Computed values

compound  system  functional  remark  result
α-cristobalite SiO$_2$(101) slab with 4.9 single Si–OH groups per square nanometer of surface  reaction B-O-H* + TiCl4 → B-O-TiCl3* + HCl (next cycle's ligand exchange; following O-H* + BCl3 → O-BCl2* + HCl and then O-BCl2* + H2O → O-BCl(OH)* + HCl and then O-BCl(OH)* + H2O → O-B(OH)2* + HCl; the grafted B is bonded to one O of the surface), 1.63 nm² cell  r²SCAN+rVV10  -  vacuum-referenced highest occupied level of the reacted slab once any volatile product has desorbed -8.04 eV; lowest unoccupied energy level of the product slab with respect to vacuum, without any gaseous by-product -4.50 eV; change in outward dipole moment per cell from the pre-reaction to the post-reaction surface (any gaseous product removed) -0.42 e Å
monoclinic HfO$_2$(001) hydroxylated to 7.6 bridging OH/nm²  reaction O-H* + (O)2SiCl2* → (O)3SiCl* + HCl (later ligand exchange; following O-H* + SiCl4 → O-SiCl3* + HCl and then O-H* + O-SiCl3* → (O)2SiCl2* + HCl; the grafted Si is bonded to three O of the surface), 1.06 nm² cell  r²SCAN+rVV10  -  vacuum-aligned highest occupied eigenvalue of the initial slab -7.44 eV; slab ε$_{LUMO}$ referenced to the vacuum level (before reaction) -2.91 eV; vacuum-referenced highest occupied level of the reacted slab once any volatile product has desorbed -6.99 eV; lowest unoccupied energy level of the product slab with respect to vacuum, without any gaseous by-product -2.63 eV
Si$_{0.5}$Ge$_{0.5}$(100) with coadsorbed OH (on every dimer Si) and H (on every dimer Ge) in an alternating-side pattern along the row  etch step (*Ge)2(*GeH)Si(OH) + HCl(g) → (*Ge)(*GeH)SiCl(OH) + *GeH (HCl breaking the Si-Ge back bond), at the Si that starts bonded to O at 1.66, Ge at 2.38, Ge at 2.39 and Ge at 2.46 Å, whose 2.39 Å bond breaks, 1.22 nm² cell  r²SCAN+rVV10  its k-points omit Γ, so the gap may be too wide; one random arrangement of the alloy  pre-reaction highest occupied energy level of the slab with respect to vacuum -4.72 eV; position of the slab's lowest empty level prior to reaction, with the vacuum level set to zero -3.23 eV; E$_{HOMO}$ of the reacted slab (E$_{vac}$ = 0, any gas product removed) -5.03 eV; vacuum-aligned lowest unoccupied level of the product slab, free of gaseous products -3.43 eV
GaN(10-10) surface with one NH$_2$ on every surface Ga atom and one H on every surface N atom  etch step *Ga + *NH2 + HCl(g) + H2O(g) → *Ga-Cl + H2O(g) + NH3(g) (HCl turning NH2 into NH3, with H2O as the proton's relay), 0.99 nm² cell  r²SCAN+rVV10  -  pre-reaction highest occupied energy level of the slab with respect to vacuum -5.09 eV; position of the slab's lowest empty level prior to reaction, with the vacuum level set to zero -2.53 eV; E$_{HOMO}$ of the reacted slab (E$_{vac}$ = 0, any gas product removed) -5.49 eV; vacuum-aligned lowest unoccupied level of the product slab, free of gaseous products -2.91 eV
bare monoclinic ZrO$_2$(-111)  reaction AlMe2(OiPr) → AlMe(OiPr)* + Me* (dissociative adsorption), 1.33 nm² cell  r²SCAN+rVV10  -  vacuum-aligned highest occupied eigenvalue of the initial slab -6.88 eV; slab ε$_{LUMO}$ referenced to the vacuum level (before reaction) -2.72 eV; transition-state shift in the cell's outward dipole with respect to the surface before the reaction step 0.07 e Å
NH$_2$/H-terminated AlN(10-10) (one NH$_2$ per surface Al, one H per surface N)  reaction N-H* + Ti(NMe2)4 → N-Ti(NMe2)3* + HNMe2 (first ligand exchange), 0.93 nm² cell  r²SCAN+rVV10  other bonds change too  vacuum-referenced highest occupied level of the reacted slab once any volatile product has desorbed -3.88 eV; lowest unoccupied energy level of the product slab with respect to vacuum, without any gaseous by-product -2.01 eV; change in outward dipole moment per cell from the pre-reaction to the post-reaction surface (any gaseous product removed) 0.71 e Å
a-Si$_3$N$_4$ surface model with 4.3 NH$_2$ sites and 4.3 NH sites per nm²  etch step (*N)2SiF2 + HF(g) + NH3(g) → (*N)SiF3 + *NH + NH3(g) (HF breaking the Si-N back bond, with NH3 as the proton's relay; once the site has reacted with 1 HF), at the Si that starts bonded to F at 1.59, F at 1.60, N at 1.71 and N at 1.73 Å, whose 1.71 Å bond breaks, 1.16 nm² cell  r²SCAN+rVV10  its edge-sharing tetrahedra may be unusually reactive; one patch of a glass that a learned potential made; one site of one small amorphous model; the surface is metastable, as it has a lower form  E$_{HOMO}$ of the reacted slab (E$_{vac}$ = 0, any gas product removed) -4.96 eV; vacuum-aligned lowest unoccupied level of the product slab, free of gaseous products -1.05 eV; change in outward dipole moment per cell after the reaction step and removal of any gaseous product, relative to the surface before the step 0.03 e Å
GaP(001)-(2×2):H  reaction GaCl3(g) + H* → GaCl2* + HCl(g) (exchange with a surface group; the molecule's Cl atom bonds to the surface group's H atom, and the rest of the molecule stays on the surface) at a surface P atom, one H on each dimer, 1.18 nm² cell  r²SCAN+rVV10  its k-points omit Γ, so the gap may be too wide  vacuum-aligned highest occupied eigenvalue of the initial slab -5.05 eV; slab ε$_{LUMO}$ referenced to the vacuum level (before reaction) -3.17 eV; vacuum-referenced highest occupied level of the reacted slab once any volatile product has desorbed -5.45 eV; lowest unoccupied energy level of the product slab with respect to vacuum, without any gaseous by-product -3.60 eV
hydroxylated α-Al$_2$O$_3$(0001) surface bearing 15.3 bridging OH per nm²  reaction O-H* + AlHMe2 → O-AlMe2* + H2 (first ligand exchange), 1.37 nm² cell  r²SCAN+rVV10  -  vacuum-aligned highest occupied eigenvalue of the initial slab -5.57 eV; slab ε$_{LUMO}$ referenced to the vacuum level (before reaction) -0.60 eV
clean (110) facet of In$_{0.5}$Ga$_{0.5}$As  etch step (*As)(*Br)GaBr2 → the surface without it + GaBr3(g) (GaBr3 leaving; once the site has reacted with 3 Br2), 1.46 nm² cell  r²SCAN+rVV10  its k-points omit Γ, so the gap may be too wide; the alloy is an ordered stand-in  pre-reaction highest occupied energy level of the slab with respect to vacuum -5.97 eV; position of the slab's lowest empty level prior to reaction, with the vacuum level set to zero -4.44 eV; E$_{HOMO}$ of the reacted slab (E$_{vac}$ = 0, any gas product removed) -5.53 eV; vacuum-aligned lowest unoccupied level of the product slab, free of gaseous products -4.02 eV
monolayer MoS2, with one top S in 16 missing  etch step SF4(g) → F (on 3 Mo) + SF3 (near the surface, with no covalent bond to it) (SF4 breaking its S-F bond), 1.40 nm² cell  r²SCAN+rVV10  its k-points omit Γ, so the gap may be too wide  pre-reaction highest occupied energy level of the slab with respect to vacuum -6.07 eV; position of the slab's lowest empty level prior to reaction, with the vacuum level set to zero -4.85 eV
(110)-oriented AlAs surface, otherwise free of adsorbates  reaction H* + H* → H2(g) (recombinative desorption) at two top atoms that face each other across a trough (Al-H and As-H), 1.36 nm² cell  r²SCAN+rVV10  its k-points omit Γ, so the gap may be too wide  vacuum-aligned highest occupied eigenvalue of the initial slab -5.69 eV; slab ε$_{LUMO}$ referenced to the vacuum level (before reaction) -3.93 eV; vacuum-referenced highest occupied level of the reacted slab once any volatile product has desorbed -5.81 eV
Si(100)-(2×1), with one H on each dimer atom  etch step Br2(g) → Br (on a further Si and a further Si) + Br (on a further Si), with the surface's Si-Si parted (the first reaction of Br2 near the Si-Si back bond of (*Si)2SiBr2; once the site has reacted with 1 HBr), 1.18 nm² cell  r²SCAN+rVV10  its k-points omit Γ, so the gap may be too wide  pre-reaction highest occupied energy level of the slab with respect to vacuum -5.41 eV; position of the slab's lowest empty level prior to reaction, with the vacuum level set to zero -3.68 eV
hydroxylated wurtzite ZnO(10-10), with 3.0 terminal OH, 3.0 bridging OH and 3.0 H2O per nm²  etch step *Zn + *OH + HF(g) + HF(g) → *Zn-F + HF(g) + H2O(g) (HF turning OH into H2O, with a second HF as the proton's relay), 1.34 nm² cell  r²SCAN+rVV10  -  pre-reaction highest occupied energy level of the slab with respect to vacuum -5.85 eV; position of the slab's lowest empty level prior to reaction, with the vacuum level set to zero -4.07 eV; E$_{HOMO}$ of the reacted slab (E$_{vac}$ = 0, any gas product removed) -6.14 eV; vacuum-aligned lowest unoccupied level of the product slab, free of gaseous products -4.36 eV
bare bixbyite Y$_2$O$_3$(111) slab  etch step SOCl2(g) → Cl (on 3 Y) + SOCl (on 1 O and 1 Y) (SOCl2 breaking its S-Cl bond), 1.94 nm² cell  r²SCAN+rVV10  -  pre-reaction highest occupied energy level of the slab with respect to vacuum -5.71 eV; position of the slab's lowest empty level prior to reaction, with the vacuum level set to zero -2.22 eV; outward supercell dipole with surface-bound products minus that of the starting surface -0.35 e Å
bare (010) surface of β-Ga$_2$O$_3$  etch step HCl(g) → Cl (on 2 Ga) + H (on 1 O) (HCl splitting its H-Cl bond, starting over Ga and O), 1.37 nm² cell  r²SCAN+rVV10  the surface is metastable, as it has a lower form  pre-reaction highest occupied energy level of the slab with respect to vacuum -6.44 eV; position of the slab's lowest empty level prior to reaction, with the vacuum level set to zero -4.57 eV; outward supercell dipole with surface-bound products minus that of the starting surface 0.07 e Å
bare bixbyite In2O3(111)  etch step *In + *OH + HF(g) → *In-F + H2O(g) (HF turning OH into H2O; once the site has reacted with 1 HF), 1.78 nm² cell  r²SCAN+rVV10  -  pre-reaction highest occupied energy level of the slab with respect to vacuum -6.40 eV; position of the slab's lowest empty level prior to reaction, with the vacuum level set to zero -5.01 eV; E$_{HOMO}$ of the reacted slab (E$_{vac}$ = 0, any gas product removed) -6.66 eV; vacuum-aligned lowest unoccupied level of the product slab, free of gaseous products -5.27 eV
Ge(100)-(2×1), with one OH and one H on each dimer, and every OH on the same side of the row  etch step (*Ge)2(*GeH)Ge(OH) + HF(g) + HF(g) → (*Ge)(*GeH)GeF(OH) + *GeH + HF(g) (HF breaking the Ge-Ge back bond, with a second HF as the proton's relay), at the Ge that starts bonded to O at 1.80, Ge at 2.44, Ge at 2.45 and Ge at 2.52 Å, whose 2.44 Å bond breaks, 1.28 nm² cell  r²SCAN+rVV10  its k-points omit Γ, so the gap may be too wide  pre-reaction highest occupied energy level of the slab with respect to vacuum -5.08 eV; position of the slab's lowest empty level prior to reaction, with the vacuum level set to zero -3.68 eV; E$_{HOMO}$ of the reacted slab (E$_{vac}$ = 0, any gas product removed) -5.43 eV; vacuum-aligned lowest unoccupied level of the product slab, free of gaseous products -4.01 eV
bare diamond(100), with symmetric dimers (2×1)  etch step CHF3(g) → CF2 (near the surface, with no covalent bond to it) + F (on 1 C) + H (on 1 C) (CHF3 breaking its C-F bond), 1.01 nm² cell  r²SCAN+rVV10  its k-points omit Γ, so the gap may be too wide; r2SCAN+rVV10's magnetism here may be an artefact  pre-reaction highest occupied energy level of the slab with respect to vacuum -5.95 eV; position of the slab's lowest empty level prior to reaction, with the vacuum level set to zero -4.12 eV
OH-terminated amorphous InGaZnO$_4$ (6.9 OH nm⁻²)  reaction OH* + EtSH → SEt* + H2O (surface group's replacement), 1.16 nm² cell  r²SCAN+rVV10  one patch of a glass that a learned potential made  vacuum-aligned highest occupied eigenvalue of the initial slab -5.86 eV; slab ε$_{LUMO}$ referenced to the vacuum level (before reaction) -3.99 eV; transition-state shift in the cell's outward dipole with respect to the surface before the reaction step 0.37 e Å